Computed values

According to r²SCAN, a hydrogen interstitial defect in MoB₄ (space group R-3m, No. 166) has a change of the cell's net moment with one H atom added of 0.00 μB. According to HSEsol, Sn₂Ge₉Si₂ (space group P222₁, No. 17) has a volume of 24.0 Å³/atom. According to r²SCAN, Fe2As (space group Amm2) has a largest atomic moment of 2.93 μB, a magnetisation of 0.00 T, a size of the spin polarisation at Fermi level of 0.00 % and a lead of parallel spins over the best other order of -26 meV per magnetic atom. Experimentally, Fe2As (Cu2Sb type, P4/nmm) has an ordered moment of 2.05 μB (for Fe, site M(II)). At the the study of a defect (r²SCAN, against HSE06's band edges) level, strontium-site rubidium in SrCa₂PSI (space group P3m1, No. 156) shows a defect's formation energy in mid-gap, under the growth that favours it of 0.75 eV. According to r²SCAN, NaHg₂AlO₄ (space group P4₂/mcm, No. 132) has a density of 5.87 g/cm³, an energy above competing phases of 149 meV/atom and a cohesive energy of 3.57 eV/atom. At the r²SCANh level, YHf₆N₉ (space group R-3, No. 148) shows a formation energy of -1.86 eV/atom. At the r²SCAN level, Co₂ZrGe (space group P6₃/mmc, No. 194) shows a bulk modulus of 151 GPa. According to r²SCAN, CrTi3O8 (space group Pmmm) has a calculated band gap of 0.00 eV.